## YWN3 [Ama2], (010) surface, 14.5 Å film
optPBE-vdW results
electron affinity: 3.36 eV

## tetragonal Cs2AuBr7 [I4/mmm, no. 139], (100) slab, 15.9 Å film
DFT-HSE06 results
electron affinity: 4.85 eV

## tetragonal Tl4InBr5 [I4/m, no. 87], (100) slab, 5.2 Å film
HSE12s+SOC results
electron affinity: 2.78 eV

## trigonal RbMgSbBr6 [P312, no. 149], (11-20) slab, 10.6 Å film
HSEsol results
electron affinity: 3.58 eV

## monoclinic CdZn2Se3 [Cc, no. 9], (010) slab, 18.4 Å film
DFT-HSE06 results
electron affinity: 3.98 eV

## trigonal FrRb2Br3 [P-3m1, no. 164], (10-10) slab, 17.1 Å film
DFT-PBEsol results
electron affinity: 1.82 eV

## Lu2ZrO5, (001) surface slab, about 11 Å thick (on the ordered crystal's own axes)
DFT-PBEsol results
electron affinity: 1.39 eV

## orthorhombic TlO4Br [Pnma, no. 62], (001) slab, 11.4 Å film
r2SCAN+rVV10 results
electron affinity: 4.17 eV

## monoclinic Sn4GeSSe9 [Cm, no. 8], 2D sheet, 1 layer
optB88-vdW results
remark: doubtful
electron affinity: 5.53 eV

## tetragonal CdSe [P42/mnm, no. 136], (001) slab, 10.8 Å film
N12 results
electron affinity: 4.11 eV
experiment: CdSe (wurtzite, P63mc): electron affinity 4.95 eV (300 K)

## cubic Rb2ZrBr6 [Fm-3m, no. 225], (111) slab, 18.4 Å film
DFT-HSE06 results
electron affinity: 3.15 eV

## orthorhombic Bi2OSF2 [Pmc21, no. 26], (110) slab, 3.4 Å film
DFT (LDA) results
electron affinity: 4.45 eV

## Rb2NbO3F, (100) surface slab, about 10 Å thick, with Na for the outermost Rb
DFT-r2SCAN results
electron affinity: 3.63 eV

## trigonal ordered AlAs0.5Sb0.5 [P3m1, no. 156], (11-20) slab, 10.4 Å film
DFT-PBEsol results
electron affinity: 3.99 eV

## HgInPSe [R3m], (11-20) surface, 10.5 Å film
BEEF-vdW results
electron affinity: 4.76 eV

## tetragonal NaBaAgSnSe4 [I-4, no. 82], (100) slab, 14.8 Å film
PBEsol+D3(BJ)+SOC results
electron affinity: 4.20 eV